With harmonic transition-state theory on RPBE//rev-vdW-DF2, we obtain for the reaction Ru(chd)(CO)3* → Ru(chd)(CO)2* + CO* on Ru(10-15) precovered with 1.2 chd per nm² (1.69 nm² cell, chd: 1,3-cyclohexadiene) (remark: may be too fast, as any rise to the separated fragments isn't counted) a base-10 logarithm of the reaction probability per incident gas molecule at 300 °C, if not blocked by the layer of -3.5.

Calculations on CH3CH2I* → C2H5* + I* on Mo(110) precovered with 3.6 PF3/nm² (1.12 nm² surface supercell) with harmonic transition-state theory on RPBE//rev-vdW-DF2 (remark: any barrier to entering the layer is left out; further bonds break past the saddle) yield a base-10 logarithm of the reaction probability per incident gas molecule at 300 °C, if not blocked by the layer of -0.4.